- monoclinic WCu2O4 (C2): r²SCAN ρ 7.06 g/cm³, energy above the convex hull of competing phases 30 meV atom⁻¹, atomization energy per atom 5.39 eV/atom
- hexagonal indium nitride (P63mc): the study of doping limits (r²SCAN+rVV10, against HSE06's band edges) Fermi-level limit for hole doping, measured upward from the top of the valence band 0.04 eV, n-type dopability limit below the conduction-band minimum (CBM) -3.08 eV
- orthorhombic HfY2CaSe6 (Fdd2): r²SCAN+rVV10 net magnetic moment μ 0.0 μ_B/atom
- monoclinic RbSiF5 (Cm): HSE06 theoretical E_g^dir 7.76 eV
- orthorhombic K2Si3O7 (Cmc21): r²SCAN formation enthalpy -2.8 eV/atom
- orthorhombic ScBeCsSe3 (Cmcm): r²SCAN net magnetic moment μ 0.0 μ_B/atom
- tetragonal PaBe4N4 (P4/nbm): HSE06 theoretical energy gap 1.5 eV
- monoclinic TaBiSrBaO6 (Pc), (010) surface plane: r²SCAN ionization potential (IP) 4.8 eV
- Ag12Cu4TeBr15 (I-43m): r²SCAN net magnetic moment μ 0.0 μ_B/atom
- orthorhombic Ga4BaK2Si8Te24 (P222): r²SCAN+rVV10 shear elastic modulus 8 GPa, E 20 GPa
- cubic YBaKH6 (F-43m): r²SCAN net magnetic moment μ 0.0 μ_B/atom
- hexagonal V2MnSe3 (P63/mmc): r²SCAN max. atomic moment 4.37 μ_B, saturation magnetization 0.00 T, energy advantage of parallel spin alignment over the best alternative arrangement -119 meV per magnetic atom